First-principles data

| Compound | Space group | Case | Theory | Electronic density of states near the Fermi level (within about 0.4 eV) [states/eV per atom] |
|---|---|---|---|---|
| tetragonal MgLaCoAl2 | P4/mmm, #123 | neutral Al vacancy, periodic cell with 30 atoms | DFT-r2SCAN | 0.496 |
| rhombohedral MgY3Zn4 | R-3m, #166 | neutral Zn vacancy (8-fold site), periodic cell with 32 atoms | BEEF-vdW | 0.716 |
| monoclinic Sc6IrAg5 | C2/m, #12 | - | r2SCAN+rVV10 | 0.721 |
| cubic IrNiSi | F-43m, #216 | substitutional Sb impurity at the Si site, 1/8 substitution | SOGGA | 0.397 |
| orthorhombic Ba2AuIn4Ge3 | C222, #21 | substitutional Sb impurity at the Ge site (4-fold site), 1/9 substitution | DFT-PBEsol | 0.393 |
| Sc2Cu2Si3 | P21/m | - | DFT-PBEsol | 0.290 |
| rhombohedral Ti2V3Cu | R-3m, #166 | - | r2SCAN+SOC | 1.114 |
| mitrofanovite Pt3Te4 | - | - | HSE12s | 0.277 |